Simulation summary

Task: estimate the rVV10 result for LiAsCO [Cmcm].
Answer: min. optical phonon freq. at Γ (imag. as negative) 72.17 cm⁻¹

Task: estimate the PET-MAD-S 1.6 (machine-learned potential) result for Hg2Li2RbCsSe4 [Cmm2].
Answer: VRH shear modulus G 9.07 GPa, modulus of elasticity (Hill average) 23.33 GPa, Voigt-Reuss-Hill Poisson ratio ν_VRH 0.286, polycrystalline P-wave velocity 2.397 km s⁻¹, transverse elastic wave velocity in the polycrystal 1.313 km s⁻¹ and Debye temperature Θ_D from the average sound velocity 140.3 K

Q: What does PBEsol give for β-Ge3N4 [P63/m] (+1.2% shear strain between [1-100] and [11-20])?
A: The E_strain is 0.391 meV per atom and the τ is 0.845 GPa.

Q: What does PBEsol give for Ga2Ru [Fddd] (under 1.5 GPa) (remark: without LO-TO splitting)?
A: The highest Γ-point phonon frequency is 302 cm⁻¹.

Q: What does PBEsol give for Ru3Zr5 [P4/mmm] (ε = -2.25% along [110], all other strain components zero)?
A: The min. optical phonon freq. at Γ (imag. as negative) is 63.89 cm⁻¹.

Q: What does HSE06 give for Co2ZrSr [P4/mmm]?
A: The calculated energy band gap is 0.00 eV.

Q: What does MACE-MPA-0 (machine-learned potential) give for In2TeMoO8 [Cmmm]?
A: The min. optical phonon freq. at Γ (imag. as negative) is 106.7 cm⁻¹.

Q: What does r²SCAN+D3(BJ) give for C5As4 [R3c]?
A: The min. optical phonon freq. at Γ (imag. as negative) is 22.12 cm⁻¹.

Task: estimate the HSE06 result for V2Ti2C3N [Cmmm].
Answer: electronic density of states near the Fermi level (within about 0.2 eV) 0.296 states/eV per atom

Q: What does PBEsol give for Zr5NbN6 [P4/mmm]?
A: The stiffness matrix element C33 is 589.7 GPa, the stiffness matrix element C44 is 114.2 GPa, the Voigt-Reuss-Hill Poisson ratio ν_VRH is 0.261, the polycrystalline P-wave velocity is 8.022 km s⁻¹, the transverse elastic wave velocity in the polycrystal is 4.560 km s⁻¹ and the Debye temperature Θ_D from the average sound velocity is 667.2 K.

Q: What does LDA give for SnC2N2Se2 [P-1]?
A: The conduction-band effective mass is 1.19 m_e.

Q: What does r²SCAN+D3(BJ)+SOC give for TiNb2Mo3 [Cmmm]?
A: The electronic density of states near the Fermi level (within about 0.2 eV) is 0.851 states/eV per atom.

Q: What does OFR2 give for In3Na [I4/mmm]?
A: The electronic density of states near the Fermi level (within about 0.2 eV) is 0.411 states/eV per atom and the Fermi velocity averaged over the Fermi surface is 10.34 10⁵ m/s.

Q: What does PET-MAD-S 1.6 (machine-learned potential) give for Zn7S2Te5 [R3m]?
A: The VRH shear modulus G is 26.47 GPa, the modulus of elasticity (Hill average) is 68.01 GPa, the stiffness matrix element C11 is 91.41 GPa, the stiffness matrix element C12 is 34.18 GPa, the stiffness matrix element C13 is 29.45 GPa and the stiffness matrix element C33 is 104.7 GPa.

Task: estimate the optB88-vdW result for AgPtZn2 [P4/mmm].
Answer: formation energy per atom -0.29 eV per atom

Task: estimate the PET-OMAD-S (machine-learned potential) result for Al4Sb3As [R-3m].
Answer: formation energy per atom -0.03 eV per atom

Task: estimate the HSE06 result for Au3Co [P4/mmm] (remark: not the ground state).
Answer: net magnetic moment μ 0.61 Bohr magnetons per atom

Task: estimate the r²SCAN+D3(BJ) result for Nb2Ti2SeS [Imma] (+3.38% [010]/[001] shear strain).
Answer: electronic density of states near the Fermi level (within about 0.4 eV) 0.588 states/eV per atom, E_strain 2.297 meV per atom and τ 1.262 GPa

Q: What does r²SCAN+D4 give for BaAsO3 [R3m] (remark: doubtful)?
A: The hole conductivity effective mass (directional harmonic mean) is 2.327 m_e.

Q: What does r2SCAN give for ordered Sn0.4Si0.6 [Imm2]?
A: The d_max from Si to its first coordination shell is 2.591 Å.

Task: estimate the LAK result for Hg4S3Se [I4/mmm].
Answer: formation energy per atom 0.14 eV per atom

Q: What does vdW-DF2 give for SnSe2 [I-42d] (-1.5% uniaxial strain along [110]) (remark: doubtful: it relaxed to a cell whose proportions differ from the given one's by over 8%)?
A: The min. optical phonon freq. at Γ (imag. as negative) is 20.93 cm⁻¹.

Q: What does HSE06 give for Hg2Zn3Se4Te [R3m]?
A: The calculated smallest direct gap is 0.653 eV.

Task: estimate the LDA result for Cu8PdPt [P4/m] (on the lattice of Ir8PdPt).
Answer: electronic density of states near the Fermi level (within about 0.2 eV) 0.425 states/eV per atom